Simulation summary

Crystal, Space group, System, Method, Onset of strong absorption (10 per μm) [eV], Reflectance at 589 nm [%], Refractive index at 589 nm, Extinction coefficient at 589 nm, Refractive index at 193 nm, Extinction coefficient at 193 nm, experimental value
AsVO4, I4_1/a, -, GGA-PBEsol, 1.446, 30.54, 3.300, 0.717, 2.013, 2.227, -
Sn2MgO3, Pmn2_1, "+2% biaxial strain in (001), no Poisson relaxation", LAK, 2.280, 23.50, 2.877, 0.111, 1.675, 0.974, -
Hf2N2Se, P63/mmc, -, HSE12, 3.988, 23.49, 2.881, 0.000, 2.965, 2.054, -
Ag2GaBiGeO6, C2, -, r2SCAN meta-GGA, 3.078, 16.33, 2.356, 0.000, 1.851, 1.322, -
Sn3PbO8, Pm, (001)-plane biaxial strain: +1%, r2SCAN meta-GGA, 2.606, 18.13, 2.451, 0.255, 1.952, 0.660, -
NaLi2AcP2, P-3m1, -1.6% uniaxial strain parallel to [0001], GGA-PBEsol, 1.445, 37.73, 3.769, 1.212, 1.149, 2.344, -
Bi2Te3, P2_1/m, -, HSE06 hybrid DFT, 1.559, 56.32, 6.009, 2.429, 1.058, 1.186, Bi2Te3 (phase not stated): refractive index = 9.2 (mean over infrared transmission region)
2H-YCuO2, -, (0001)-plane biaxial strain: -1.5%, mBJ, 3.012, 14.99, 2.264, 0.000, 1.902, 0.261, -